Computed values

compound; space group; theory; remark; formation energy from the elements [eV per atom]
Ru2AsSe; Pmm2; PBEsol; doubtful: it includes the strain energy of another functional's geometry; 0.09
CSi9; R3m; r2SCAN+rVV10; doubtful: it includes the strain energy of another functional's geometry; 0.19
ZrVN2; Imm2; PET-OMat-S (machine-learned potential); -; -1.21
ordered RbBr0.75Cl0.25; Pm-3m; PBE; -; -1.88
ScYGa2N4; Pm; PBEsol; -; -1.07
Zr2TiVSi4; Pmm2; PET-OMat-S (machine-learned potential); -; -0.51
HfSe2; P63/mmc; PBE+D3(BJ); -; -1.16
ordered PbGe0.5Si0.5O4; Cmm2; optB86b-vdW; -; -1.58
PbCaZr2O6; P4/mmm; LDA; doubtful: it includes the strain energy of another functional's geometry; -3.16
VNbS4; I-4m2; PET-OMat-S (machine-learned potential); -; -0.69
ordered In0.5Ga0.5P0.5As0.5; R3m; LDA; -; -0.28
TaW3Se5Te3; Pm; PBE+D3(BJ); -; -0.40
ordered K0.5Li0.5CuTe; P-3m1; WC; -; -0.53
AlCoNi; P3m1; MACE-MPA-0 (machine-learned potential); -; -0.25
PdNi3Ge4; Pm; LDA; doubtful: it includes the strain energy of another functional's geometry; -0.40
ordered Ge0.5Si0.5O2; P2; SevenNet-0+D3(BJ) (machine-learned potential); -; -2.27